Simulation summary

At the vdW-DF2 level, LaYCo6Sn4 in P6/mmm shows a cell volume per atom of 19.7 Å³/atom.